Calculated properties

| crystal | case | method | remark | result |
|---|---|---|---|---|
| W(110) with half a monolayer of O adsorbed at three-fold hollows in a (2×1) pattern | Cl atom (bonded to 3 W of the surface) of the adsorbed product of the step MoO2Cl2 → MoO2Cl* + Cl*, adsorbed at an areal density of 0.88/nm² | r²SCAN ΔSCF on r²SCAN+rVV10 geometries | its lab check passed, but had no case like this; the product may have lower forms | BE(Cl 2p3/2) relative to the Fermi edge with single-line experimental calibration 199.17 eV |
| amorphous In-Ga-Zn oxide (In:Ga:Zn = 4:1:1) | O atom (bonded to 2 In and 1 Ga; 3.83 Å from the defect) at an O vacancy (charge +2; the missing O was bonded to 2 In and 1 Zn; nearest metals Zn at 1.9 Å, In at 1.9 Å, In at 2.3 Å, In at 3.1 Å and In at 3.2 Å) | DFT (r2SCAN) | not checked against measurements; a learned potential made the glass; without the cell's charged background, about 0.2 eV higher per unit of positive charge; with the core hole its sign may differ | initial-state O 1s binding energy relative to the average for oxygen in the defect-free film 0.10 eV; change in the atom's initial-state O 1s binding energy on introducing the defect -0.29 eV |
| amorphous In-Zn oxide (In:Zn = 5:1) | O atom (bonded to 3 In and 1 Zn; 3.11 Å from the defect) at an O vacancy holding one H (charge +1; as H on metal; the missing O was bonded to 3 In; nearest metals In at 1.9 Å, In at 2.0 Å, In at 2.1 Å, Zn at 3.5 Å and In at 3.5 Å) | HSE06 on r²SCAN geometries | such values missed their lab check; a learned potential made the glass | ¹⁷O C_Q 1.09 MHz |
| slab of Si(111) whose top-layer atoms are each capped with one H | etch step (*Si)3SiI + HI(g) → (*Si)2SiI2 + *SiH (HI breaking the Si-Si back bond), cell area 1.15 nm² | r²SCAN+rVV10 | its k-points omit Γ, so the gap may be too wide | vacuum-aligned HOMO level of the starting slab -5.22 eV; pre-reaction lowest unoccupied energy level of the slab with respect to vacuum -3.80 eV |
| clean α-quartz SiO2(0001) with siloxane-bridge termination | etch step (*O)SiF3 + H2O(g) → *OH + SiF3(OH)(g) (H2O breaking the last Si-O back bond; once the site has reacted with 3 HF), cell area 1.44 nm² | transition-state theory on HSE06-D3(BJ)//r²SCAN+rVV10 with a ωB97M-V cluster correction | r2SCAN+rVV10 missed its lab check on barriers | log10 of the elementary-step rate per free surface site in s⁻¹ from the gas at p = 1 Torr and T = 25 °C -11.5; log10 of the elementary-step rate per free surface site in s⁻¹ from the gas at p = 1 Torr and T = 250 °C -5.7; log10 of the elementary-step rate per free surface site in s⁻¹ from the gas at p = 1 Torr and T = 600 °C -2.5; log10 of the elementary-step rate constant in s⁻¹ from the adsorbed state at T = 25 °C -9.6; log10 of the elementary-step rate constant in s⁻¹ from the adsorbed state at T = 250 °C -0.3; log10 of the elementary-step rate constant in s⁻¹ from the adsorbed state at T = 600 °C 4.6 |
| reaction Al(CH3CH(CH2)CH3)(EtCp)* → Al(CH3CH(CH2)CH3)* + (EtCp)* on Al-terminated NiAl(100) | - | harmonic transition-state theory on rev-vdW-DF2 | this method missed its lab check on barriers; an adsorbate's ring lies on the surface, and has nearly left its metal; no saddle, as the path falls straight to the products | decadic logarithm of the forward rate coefficient in s⁻¹ at 200 °C 10.9; decadic logarithm of the forward rate coefficient in s⁻¹ at 300 °C 11.3; decadic logarithm of the forward rate coefficient in s⁻¹ at 400 °C 11.6 |
| amine-functionalized monoclinic HfO2(001) (3.8 bridging NH2 per nm², 3.8 bridging OH per nm²) | band of the O-H stretch of hydrogen-bonded OH bonded to three Hf (one mode per cell) at the reacting site after the step N-H* + HfCl4 → N-HfCl3* + HCl, 1.1 nm² surface cell | rev-vdW-DF2 | not checked against measurements; the product may have lower forms | absolute IR intensity A per cell (E-field perpendicular to the surface) 1.5 km/mol |
| tetragonal strontium titanium trioxide | Ru dopant on a Ti site (RuTi), charge +1, spin 3/2, about C1 symmetry, nucleus: O with 1 Ru at 1.95 Å, 1 Ti at 1.98 Å and 2 Sr at 2.68 to 2.69 Å, 1.95 Å from the atom with the most spin | DD-PBE0 on HSE06 geometries | some of the distortion may be the host's own | ¹⁷O hyperfine coupling (Axx + Ayy + Azz)/3 -1.53 MHz; ¹⁷O anisotropic HFCC A_aniso (A∥ = A_iso + 2A_aniso) 3.34 MHz; ¹⁷O NQCC -4.00 MHz; Voronoi atomic spin population ρ 0.117 electrons |
| zinc-blende gallium monoarsenide | Si-Ga pair (SiAs–GaAs), charge 0, spin 1/2, about C1 symmetry, nucleus: As with 4 Ga at 2.45 to 2.47 Å, 4.01 Å from the atom with the most spin | hybrid DFT (HSE06) | sensitive to the k-mesh | ⁷⁵As nuclear quadrupole coupling constant -30.0 MHz; electric field gradient asymmetry parameter 0.77; Voronoi atomic spin population ρ 0.065 electrons; site-projected net spin of s character (PAW sphere) 0.002 electrons; atomic p spin population ρp (PAW sphere) 0.036 electrons; d-orbital spin population in the atom's PAW sphere 0.001 electrons |
| N on Si's site near the interface of Si3N4 on Si(001) | 4.3 Å into the Si from interface 1 | hybrid DFT (HSE06) | one site in one model; one charge is only metastable; this method missed its lab check | (+1/0) charge transition level above the Si VBM 1.17 eV |
| FE Hf0.5Zr0.5O2(001) (Pca2_1) between (001)-oriented tungsten plates with no voltage across them | single-domain ordered-alloy slab with 8 cation planes, bcc tungsten strained to fit it, atomically abrupt interfaces, polarization measured from the cubic fluorite structure | RPBE on r²SCAN+rVV10 geometries | the same calculation in r2SCAN+rVV10 missed its lab check; the electrode is strained by up to 5.2%; includes any change in the interface's bonding | change in electron Schottky barrier height on polarization reversal (P away from minus toward the electrode) -0.30 eV |
| (2,4-dimethylpentadienyl)(ethylcyclopentadienyl)ruthenium adsorbed on bare α-MoO3(010) | undissociated, 0.77 molecules/nm² | RPBE-D3//r²SCAN+rVV10 | not checked against measurements; the gap nearly closes, so it's sensitive to the cell and method | ΔE_ads (negative means binding) -1.02 eV |